Q: What does r2SCAN+rVV10 give for monoclinic Sr2Pd3Bi2 [C2/m, no. 12] (remark: metallic, and in good metals electrons carry most of the heat)?
A: The Pugh's ductility index (B/G) is 3.35, the longitudinal speed of sound is 3.25 km s⁻¹, the transverse acoustic velocity is 1.50 km s⁻¹, the vm is 1.69 km s⁻¹, the TD is 173 K and the minimum lattice thermal conductivity κ_min is 0.41 W/m-K.

Q: What does r²SCAN give for cubic CrNiRuGa [F-43m, no. 216]?
A: The average QTAIM atomic volume of Cr is 9.9 Å3, the average QTAIM atomic volume of Ni is 12.2 Å3, the average QTAIM atomic volume of Ru is 17.0 Å3 and the average QTAIM atomic volume of Ga is 11.6 Å3.